Calculated properties

- Sn$_{3}$Se$_{3}$S, neutral V$_{\mathrm{Sn}}$ (next to 1 S and 3 Se) in a sheet, 28-atom cell: PBEsol height between the outermost atoms 6.907 Å, mean outward shift of the defect site's first shell of neighbours -0.289 Å, largest shift of a host atom 1.356 Å
- intermetallic Pt$_{4}$Ag [I4/m, #87], (100) slab, 9.4 Å film: HSE06 calculated band gap 0.0 eV
- cadmium germanium nitride (CdGeN$_{2}$) [I$\bar{4}$2d, #122], (110) slab, 3.5 Å film: vdW-DF-C09 electron affinity 4.0 eV
- RaPtBr$_{2}$Cl$_{4}$ [C2, #5]: PET-MAD-S 1.6 (machine-learned potential) highest zone-centre vibration of the computed cell 306.3 cm⁻¹, energy of mixing from RaPtCl6 and RaPtBr6 in the R-3m structure 8.214 meV/atom
- InSbCl$_{6}$ [P312, #149], neutral V$_{\mathrm{Cl}}$, 24-atom cell: RS-DDH (remark: doubtful) calculated widest gap near the Fermi level 2.193 eV
- CdSn7O8 [Pmm2]: rVV10 bulk modulus 32 GPa
- Mg2ScTi3S8 [R-3m], Se substituting for S (next to 1 Mg and 3 Ti), 1 in 16: r2SCAN substitution energy 0.5 eV
- ZrNi6Si6 [P6/mmm]: PBEsol calculated band gap 0.0 eV